Crystal; Symmetry; System; Functional; Remark; net spin magnetisation per cell [μB]; Highest spin magnetic moment among all atomic sites [μB]
YSeF; P4/nmm; neutral Se vacancy, 24-atom cell; LDA; doubtful; 0.222; 0.052